Calculated properties

At the r2SCAN+rVV10 level, a neutral Si atom on Ga's site in clean GaP(110) surface (1.25 nm² cell) shows a mean Si–host bond length ⟨d⟩ at a site in the outermost atomic layer of 2.26 angstrom, an average bond length between Si in the second atomic layer and its host neighbors of 2.28 angstrom, a mean Si–host bond distance with Si in the 3rd atomic layer of 2.28 angstrom, a fourth-layer mean Si–host bond length of 2.29 angstrom and an average bond length between a Si atom in the sixth atomic layer and its host neighbors of 2.29 angstrom.
At the r2SCAN+rVV10 level, pyridine adsorbed on Pt(111), with a quarter layer of O in fcc hollows (2×2) (coverage 0.94 per nm², intact) (remark: at best metastable, as a reacted form is lower in r2SCAN+rVV10) shows a Bader net charge on the adsorbed molecule or its fragments of 0.23 e and an adsorption-induced work function change of -1.64 eV.
At the r2SCAN+rVV10 level, a bilayer of α-In2Se3-type Al2Se3 (fourfold side up) on α-In2Se3-type Al2Se3 (fourfold side down) with its upper layer shifted 5/12 of the cell's long diagonal from AbBcA AbCcA stacking (sites lettered from the bottom, anions in capitals, AbBcA BcAaB is at 1/3) (remark: not checked against measurements) shows an E_rel (reference: AbBcA BcAaB stacking) of 9.03 meV per unit cell and an interlayer spacing d (between the facing atomic planes) of 3.401 angstrom.
According to LC-ωPBE-D3(BJ)/SMD//B3LYP-D4, the aqueous cleavage of the Si-O bond of Si(OH)F2-OH by HF2⁻ with NH4⁺ (3 further explicit waters, etchant at 1 mol/L, its parts already together, associative path) (remark: this method missed its lab check) has a Gibbs energy change ΔG for forming the prereaction complex from the separated reactants at 25 °C of 11.8 kJ/mol, a Gibbs free energy difference ΔG at 25 °C of transition state 1 (Si-F formation accompanied by H transfer) with respect to the sum of the isolated reactants of 33.1 kJ/mol, a G_rel of the 1st intermediate (adduct, T = 25 °C, referenced to separated reactants) of -6.6 kJ/mol, a ΔG(separated reactants → adduct Int2) at 25 °C of 8.8 kJ/mol, a TS3 free energy vs. free reactants (Si-O bond rupture, 25 °C) of 34.6 kJ/mol and a Gibbs free energy change from the separated reactants to the product complex at 25 °C of -16.1 kJ/mol.
According to optB88-vdW//rev-vdW-DF2, N(CH3)2(ads) → CH3NCH2(ads) + H(ads) on NbSi2(10-12) (Si termination, N precoverage 5.9 nm⁻²) (1.53 nm² cell) (remark: not checked against measurements; the surface itself rearranges; the layer rearranges into a lower form than its reference; the layer has a lower arrangement that the search missed) has an energy change of the surface reaction, each species adsorbed on its own of 0.06 eV.
According to RPBE on rescaled r2SCAN geometries, an unsupported (100) film with a thickness of 1.12 nm, made of cubic tantalum carbide [Fm-3m, cubic] (5 atomic layers, 300 K, current along [001]) (remark: not checked against measurements) has a ballistic conductance per unit width of 13.8 G₀/nm, a ballistic conductance normalised to cross-sectional area of 0.948 ×10¹⁵ S/m², a ballistic conductance per area normalized to the bulk value of 1.02 and a σ/σ_bulk (same constant τ) of 0.834.
According to r2SCAN meta-GGA, the 14 O atoms (those within 4 Å of the defect) at an O vacancy holding one H (charge +1; as H on metal; the missing O was bonded to 1 In and 2 Ga; nearest metals Ga at 1.9 Å, In at 2.2 Å, Ga at 2.4 Å, Ga at 2.9 Å and Ga at 3.5 Å) in amorphous In-Ga oxide (In:Ga = 1:1) (remark: not checked against measurements; a learned potential made the glass; without the cell's charged background, about 0.2 eV higher per unit of positive charge) has an average initial-state O 1s core-level binding energy shift relative to the same atoms in the defect-free structure of 0.23 eV.
According to transition-state theory with Eckart tunneling on PBE0-D3(BJ)//ωB97X-D3(BJ), the exchange reaction BCl2CH2CH3(g) + Zn(C2H5)2(g) → BCl(CH2CH3)2(g) + Zn(C2H5)Cl(g) (remark: not checked against measurements) has a log₁₀ of the second-order rate constant (cm³ molecule⁻¹ s⁻¹) in the infinite-pressure limit at 100 °C of -17.2, a log₁₀ of the second-order rate constant (cm³ molecule⁻¹ s⁻¹) in the infinite-pressure limit at 200 °C of -16.9, a log₁₀ of the second-order rate constant (cm³ molecule⁻¹ s⁻¹) in the infinite-pressure limit at 300 °C of -16.7 and a log₁₀ of the second-order rate constant (cm³ molecule⁻¹ s⁻¹) in the infinite-pressure limit at 400 °C of -16.5.
According to DFT (PBEsol), diffusion of the interstitial C along the coincidence interface of RuAl(110) with Ta-terminated WC-type TaN(0001) (matched at 6:10 surface cells, rotated by 24.7°, TaN strained by 1.6% and -0.5%) (remark: the same calculation in r2SCAN missed its lab check; an idealized interface) has an activation energy for migration along [001] of 1.86 eV, an activation energy for migration along [1-10] of 1.86 eV, a lowest-direction migration energy relative to bulk of 0.13 eV and a migration barrier in the easiest direction minus the bulk's, plus the segregation energy of -1.16 eV.
At the binary-encounter-Bethe (BEB) theory on G0W0 levels//ωB97X-D3(BJ) level, gaseous SiCl2(NMe2) (name: dichloro(dimethylamido)silicon) (remark: not checked against measurements) shows an electron energy at the peak of the ionisation cross section of 70 eV.
According to harmonic transition-state theory on optB88-vdW//rev-vdW-DF2, the reaction Al(N(CH3)2)2(CH3)* → Al(N(CH3)2)(CH3)* + N(CH3)2* on Al-terminated Al3Ti(110) precovered with 8.6 C per nm² (1.4 nm² cell) (remark: the same calculation in rev-vdW-DF2 missed its lab check on clean surfaces' barriers; the layer has a lower arrangement that the search missed; the surface itself rearranges; counts from the reactant's rearranged layer; may include a further rebuilding of the surface; any barrier to entering the layer is left out) has a log₁₀ of the reaction probability per gas-surface collision at 300 °C, without blocking by the layer of 0.0.
At the B3LYP-D4/C-PCM level, the reaction in which HF2⁻, accompanied by NH4⁺, splits the Si–N bond of the silicon nitride model fragment Si(NH2)(OH)2-N(SiH3)2 in an aqueous medium (3 further explicit waters, etchant at 1 mol/L, its parts already together, associative path) (remark: this method missed its lab check; probably overstates the barrier, as another protonated group would leave first; ωB97M-V's Si-N barriers are far below those from measured etch rates) shows a Gibbs free energy at 25 °C of the upper point relative to the lower point (points taken from the ωB97M-V barrier) of 38.2 kJ/mol.